Simulation summary

hydroxylated rutile SnO₂(110) at terminal and bridging OH coverages of 4.7 and 4.7 per nm², reaction O-InMe(dmp)* + H2O → O-In(OH)(dmp)* + CH4 (co-reactant's ligand exchange; following O-H* + InMe2(dmp) → O-InMe(dmp)* + CH4; the grafted In is bonded to two OH of the surface; dmp = 3-dimethylaminopropyl), lateral cell area of 1.29 nm² by transition-state theory on r2SCAN+rVV10 (remark: this method missed its lab check on barriers; a higher saddle may lie on the way; a lower path may exist; sensitive to the slab's thickness) -> log10 k (s⁻¹) for barrier crossing from the adsorbed state, 300 °C 0.7, log10 k (s⁻¹) for barrier crossing from the adsorbed state, 400 °C 2.5
α-cristobalite SiO₂(101) at a hydroxyl coverage of 4.9 nm⁻² (one OH per silanol Si), reaction Ge-O-H* + Sn(NMe2)4 → Ge-O-Sn(NMe2)3* + HNMe2 (next cycle's ligand exchange; following O-H* + GeCl4 → O-GeCl3* + HCl and then O-GeCl3* + H2O → O-GeCl2(OH)* + HCl and then O-GeCl2(OH)* + H2O → O-GeCl(OH)2* + HCl and then O-GeCl(OH)2* + H2O → O-Ge(OH)3* + HCl; the grafted Ge is bonded to one O of the surface), lateral cell size 1.63 nm² by transition-state theory on rev-vdW-DF2//r2SCAN+rVV10 (remark: r2SCAN+rVV10 missed its lab check on barriers; a lower path may exist) -> log10 k for the surface reaction of the adsorbed reactant (k in s⁻¹, 100 °C) 7.9, log10 k for the surface reaction of the adsorbed reactant (k in s⁻¹, 200 °C) 8.9, log10 k for the surface reaction of the adsorbed reactant (k in s⁻¹, 300 °C) 9.5, log10 k for the surface reaction of the adsorbed reactant (k in s⁻¹, 400 °C) 10.0